First-principles data

* baddeleyite (zirconia), substitutional carbon impurity at the oxygen site, 3-fold Zr-coordinated O site, mean distance 2.09 Å, total magnetic moment 1 μB for q = +5 and 0 μB for q = +4, metastable configuration for q = +4: DD-r2SCAN (remark: it has rearranged away from the named sites; one charge is never the lowest (negative U)) transition level (5+/4+) above Ev 3.05 eV, transition level (5+/4+) below Ec 2.96 eV
* 5-atom Mn cluster on the Ti(0001) surface, lowest-lying isomer found, unreacted with the support: r2SCAN+rVV10 (remark: this method missed its lab check; a larger cell may hold a lower, longer shape; rests on an intact structure that is metastable against reacting with the surface; the slab's magnetism may be an artefact) energy required to detach a single atom from the cluster onto the bare surface as an isolated adatom 0.04 eV, ΔE of fission into supported clusters of size 3 and 2 0.02 eV
* Si–O bond hydrolysis of SiH3-OH in water, pure water, 3 explicit water molecules added, via the associative pathway: PBE0-D3(BJ)/SMD//B3LYP-D4 (remark: this method missed its lab check) overall free-energy barrier ΔG‡ (25 °C, largest climb from the reactants or any earlier minimum) 85.6 kJ mol⁻¹, log10 of the Eyring rate constant per bond (s⁻¹) in pure water at 25 °C -2.2
* acac adlayer on the Al-terminated (100) surface of NiAl, 1.49 nm² cell, acac: acetylacetonate: optB88-vdW//rev-vdW-DF2 (remark: not checked against measurements; at best metastable in rev-vdW-DF2; a forced packing, past saturation) adlayer formation energy per adsorbate at 4.7 nm⁻², from CH4(g), H2O(g) and H2(g) 3.25 eV
* step CH3CH(CH3)OH* → CH3C(CH3)OH* + H* on hfac-precovered Ru(0001) (1.3 hfac/nm²), 1.59 nm² cell, hfac: hexafluoroacetylacetonate: harmonic transition-state theory on rev-vdW-DF2 (remark: this method missed its lab check on clean surfaces' barriers; any barrier to entering the layer is left out; may be too fast, as any rise to the separated fragments isn't counted) log10 of the probability of reaction per impinging gas molecule at 300 °C, provided the layer does not block it -0.2
* zinc blende ZnTe, substitutional nitrogen impurity at the tellurium site, [defect] = 1×10²⁰ cm⁻³, q = -1, ignoring scattering from mobile carriers: HSE06 (partly with r2SCAN force constants) + T-matrix and Boltzmann transport (remark: the same calculation in r2SCAN missed its lab check on dopants that give free carriers) κL (300 K, defect mass perturbation only) 14.5 W/mK
* α-cristobalite SiO2(101) surface with 4.9 single silanol groups/nm², reaction O-H* + ZrBr4 → O-ZrBr3* + HBr (first ligand exchange), lateral cell size 1.63 nm²: rev-vdW-DF2//r2SCAN+rVV10 (remark: not checked against measurements) initial-state adsorption energy ΔE_ads (negative if energetically favourable) -0.92 eV, reaction energy from separated reactants to separated products -0.34 eV, reaction energy at the best site found, after byproduct desorption and relative to the separated reactants -0.49 eV, energy change on going from infinitely separated reactants to surface-bound products, before any desorb -0.62 eV, energy cost of releasing the product molecule from the surface into the gas phase 0.28 eV
* monoclinic HfO2(001)/amorphous SiO2 stack, O atom (bonded to 4 Hf at 2.08 to 2.29 Å; 2.5 Å from the defect's centre; 2.5 Å into the monoclinic HfO2 from the interface) at an O vacancy (charge 0; 3.4 Å into the monoclinic HfO2 from the interface) in a stack: PBEsol ΔSCF on HSE06 geometries (remark: atoms' shifts narrowly missed their lab check; one small model of the interface) O 1s core-level shift relative to the mean binding energy inside the defect-free monoclinic HfO2 0.55 eV, initial-state O 1s binding-energy shift with respect to the mean peak position inside the monoclinic HfO2 without the defect 0.53 eV, final-state component of the O 1s CLS vs. the mean line in the interior of pristine m-HfO2 0.02 eV
* elementary step cyclo[C(CH3)CH2CH2CH2CH2]* → cyclo[C(CH3)CH2CH2CH2CH]* + H* on the Hf/N-terminated HfN(100) surface: r2SCAN+rVV10//rev-vdW-DF2 (remark: not checked against measurements) ΔE of reaction with adsorbates at infinite separation -0.05 eV
* aqueous conversion of [TiCl4(OH)(H2O)]²⁻ (octahedral, doublet) to [TiCl4(OH)]²⁻ (trigonal bipyramidal, doublet), atom balance closed with H2O(liq): r2SCAN-D4/SMD//B3LYP-D4 with no outer waters (remark: not checked against measurements) standard Gibbs free energy change at 25 °C 2.3 kJ mol⁻¹
* amorphous multicomponent oxide with In, Ga and Zn cations in a mole ratio of 2:1:3, 90 O atoms, sample 7, generated by quenching, no defect introduced: DFT-r2SCAN (remark: such values missed their lab check; a learned potential made the glass) ¹⁷O C_Q magnitude averaged over all sites 3.20 MHz, magnitude of the ¹⁷O quadrupole coupling constant C_Q averaged over the 34 atoms with 3 metal nearest neighbors 4.52 MHz, magnitude of the ¹⁷O quadrupole coupling constant C_Q averaged over the 54 atoms with 4 metal nearest neighbors 2.46 MHz
* amorphous multicomponent oxide with In, Ga and Zn cations in a mole ratio of 1:2:1, O atom (bonded to 2 In and 1 Ga; 3.13 Å from the defect) at an O vacancy with one H 2.3 Å away (charge -1; as H on metal; the missing O was bonded to 1 In, 2 Ga and 1 Zn; the metals nearest to the vacant site are Ga at 1.6 Å, In at 1.7 Å, Ga at 2.5 Å, Zn at 2.6 Å and In at 3.7 Å): LAK on r2SCAN geometries (remark: such values missed their lab check; a learned potential made the glass; metals trap two of the electrons, and in HSE06 such forms are almost never as stable as charge +1) ¹⁷O quadrupole coupling C_Q (eQV_zz/h) 3.68 MHz
* Si2N2O with an amorphous structure, reaction Si-N + HCl → Si-Cl + H-N of one molecule with one Si-N bond, for a single 1.73 Å bond selected for its low transition-state energy, attacked Si coordinated by 1 O and 3 N, leaving N by 3 Si at 93° and 156° to that bond: transition-state theory on r2SCAN+rVV10 (remark: not checked against measurements; a learned potential made the glass; rough, as the saddle's unstable mode wasn't resolved; the attacked bond doesn't fully break; a higher saddle may lie on the way; no tunnelling or back reaction) log10 prefactor (s⁻¹, incl. ZPE term, 900 °C) 12.2
* orthorhombic Hf0.5Zr0.5O2(100) slab supported on non-crystalline SiO2, O atom (bonded to 1 Si at 1.63 Å, 1 Zr at 2.05 Å and 1 Hf at 2.77 Å; 4.1 Å from the defect's centre; at the interface) at an O vacancy with added 2 H (charge 0; 0.3 Å into the amorphous SiO2 from the interface) in a stack: r2SCAN ΔSCF on HSE06 geometries (remark: atoms' shifts narrowly missed their lab check; one small model of the interface; the alloy is an ordered stand-in; atoms move off their sites) O 1s core-level binding energy shift, referenced to the mean line inside orthorhombic Hf0.5Zr0.5O2 without the defect 0.40 eV
* AlH(CH3)2* ⟶ Al(CH3)2* + H* on a 2.5 nm⁻² EtCp-precovered, Al-terminated RuAl(100) surface, lateral cell area: 1.61 nm²: rev-vdW-DF2 (remark: this method puts whole depositions too far uphill; the layer rearranges into a higher form than its reference, and a lower one may exist; an adsorbed state may be short-lived; the search may have missed a lower arrangement of the layer) ΔE of reaction with adsorbates at infinite separation 0.92 eV
* amorphous gallium-zinc oxide (1:2 Ga:Zn), O atom (bonded to 1 Ga and 2 Zn; to 1 Ga and 3 Zn without the defect; 2.89 Å from the defect) at interstitial H (charge +1; as a hydroxyl; nearest metals Zn at 2.4 Å, Zn at 2.5 Å, Zn at 2.6 Å, Zn at 3.2 Å and Zn at 3.2 Å): LAK on r2SCAN geometries (remark: such values missed their lab check; a learned potential made the glass) ¹⁷O quadrupole coupling C_Q (eQV_zz/h) 5.26 MHz
* zinc blende AlN co-doped with 16.7% Ca and 16.7% Sn on the cation sites, σ = 0, single SQS configuration, Al32Ca8Sn8N48: r2SCAN+rVV10 ECN of Al 3.9, mean bond length at Al sites 1.908 angstrom, ECN of Sn 4.0, mean bond length at Sn sites 2.069 angstrom, ECN of Ca 4.0, mean bond length at Ca sites 2.265 angstrom
* A-type lanthanum oxide, substitutional copper impurity at the lanthanum site, charge +1, spin 1/2, about C1 symmetry, nucleus: La with 7 O at 2.34 to 2.82 Å, 2.73 Å from the atom with the most spin: DFT-HSE06 (remark: a lower, rearranged state exists; the isotropic part lacks core polarization) isotropic part of the ¹³⁹La hyperfine tensor -11.8 MHz, anisotropic ¹³⁹La hyperfine coupling constant b (A∥ = a + 2b) -1.23 MHz
* fluorinated anatase TiO2(101) at 10.3 F/nm², reaction Ti* + F* + SiI4(g) → TiI* + SiFI3(g) at a top Ti atom (originally bonded to 4 O and 2 F), A = 1.16 nm² per surface cell: ωB97M-V//r2SCAN+rVV10 (remark: not checked against measurements) ligand-uptake reaction energy -0.26 eV
* hydroxylated α-Al2O3(1-102), with 4.1 terminal OH and 4.1 bridging OH per nm², etch step *Al + *OH + HF(g) + H2O(g) → *Al-F + H2O(g) + H2O(g) (HF turning OH into H2O, with H2O as the proton's relay), 1.22 nm² cell: r2SCAN+rVV10 dipole moment change Δμz per cell (z pointing out of the surface, after minus before the step, any volatile product removed) -0.19 e Å
* amorphous indium-gallium oxide (1:1 In:Ga), O atom (bonded to 1 In and 2 Ga; to 1 In and 3 Ga without the defect; 3.82 Å from the defect) at interstitial H (charge -1; as a hydroxyl; nearest metals Ga at 2.4 Å, In at 2.5 Å, In at 2.6 Å, Ga at 2.6 Å and Ga at 2.8 Å): HSE06 on r2SCAN geometries (remark: such values missed their lab check; a learned potential made the glass; it may ionize in a larger cell; metals trap two of the electrons, and in HSE06 such forms are almost never as stable as charge +1; includes a lasting rearrangement of the glass) ¹⁷O quadrupole coupling C_Q (eQV_zz/h) 5.18 MHz
* glassy In2O3, O atom (neighbours In at 2.06 Å (which has 5 O), In at 2.08 Å (5 O), In at 2.08 Å (5 O); 2.52 Å from the defect) at an O vacancy (charge +2; the missing O was bonded to 4 In; nearest metals In at 2.4 Å, In at 2.4 Å, In at 2.4 Å, In at 2.5 Å and In at 3.1 Å), spectrum broadened by 1 eV, photon energies calibrated using the experimental ZnO peak: r2SCAN with half a core hole (remark: such values missed their lab check; a learned potential made the glass) E_onset (O K-edge, σ = 0.25 Mb) 531.13 eV, intensity-weighted mean energy of the O K-edge absorption (528–548 eV) 538.78 eV, energy position of peak 1 of 4 in the O K-edge X-ray absorption near-edge structure 534.0 eV, energy of the 2nd of 4 maxima in the oxygen K-edge X-ray absorption spectrum 537.5 eV, O K-edge absorption peak energy (3rd of 4 peaks) 540.6 eV, O K-edge XAS peak position (4th of 4 peaks) 544.0 eV
* Ir(CH2CHCHCH2)Cp adsorbed on Ir(100): rev-vdW-DF2 zero-point energy change on adsorption (ΔZPE) -0.08 eV, Bader net charge Q_ads 0.15 e, change in work function due to adsorption of one adsorbate per 1.86 nm² -1.42 eV, highest harmonic wavenumber of the adsorbate 3113 1/cm
* amorphous Ga-Zn oxide (Ga:Zn = 2:1), O atom (neighbours Ga at 1.90 Å (which has 4 O), Ga at 1.94 Å (4 O), Zn at 2.00 Å (4 O); 1.95 Å from the defect) at an O vacancy (charge +2; the missing O was bonded to 2 Ga and 1 Zn; nearest metals Zn at 1.8 Å, Ga at 2.1 Å, Ga at 2.6 Å, Zn at 3.0 Å and Ga at 3.3 Å), 1 eV broadening, energy scale calibrated to ZnO's measured peak: r2SCAN with half a core hole (remark: such values missed their lab check; a learned potential made the glass) E_onset (O K-edge, σ = 0.25 Mb) 532.48 eV, intensity-weighted mean energy of the O K-edge absorption (528–548 eV) 538.72 eV, energy position of peak 1 of 3 in the O K-edge X-ray absorption near-edge structure 534.5 eV, energy of the 2nd of 3 maxima in the oxygen K-edge X-ray absorption spectrum 537.7 eV, O K-edge absorption peak energy (3rd of 3 peaks) 542.1 eV